Simulation summary

At the r2SCAN on HSE06 geometries level, the oxygen–hydrogen complex (O_N–H_i) in w-AlN (charge +1, spin 1/2, about Cs symmetry, nucleus: O with 4 Al at 1.93 to 1.98 Å, part of the defect, 2.32 Å from the atom with the most spin) (remark: this charge is never the stable one) shows a ¹⁷O quadrupolar coupling constant CQ of 0.37 MHz and a site spin magnetisation (Voronoi-cell integration) of 0.024 electrons.

At the rev-vdW-DF2//r2SCAN+rVV10 level, the reaction OH(surface) + 1/2 Cl2(g) → Cl(surface) + 1/2 O2(g) + 1/2 H2(g) on hydroxylated monoclinic HfO2 (001) slab, 7.6 bridging OH per nm², 7.6 OH per nm² replaced by Cl (1.05 nm² cell) (remark: not checked against measurements) shows a mean energy change of the reaction on going from zero to this coverage of 1.71 eV.